When the manganese cobalt phosphide MnCoP8 (space group C2/c) is calculated with r²SCAN, the cell volume per atom is 15 Å3/atom.
When Ir2Al2Sr4SbAsO6 (space group P4mm) is calculated with GGA-PBEsol, the cell volume per atom is 15 Å3/atom.
We ran HSE on Bi8Zr3Ti5O28 (space group P1) and found that its cell volume per atom is 14 Å3/atom.
When rhombohedral lanthanum orthoferrite (space group R-3c) is calculated with HSE06 with independent particles, the Abbe value based on the HSE06 electronic structure is 22.7, the ε_∞ (HSE06-IPA) is 4.74 and the absorption coefficient α at λ = 193 nm from the HSE06 band structure is 46.03 per μm.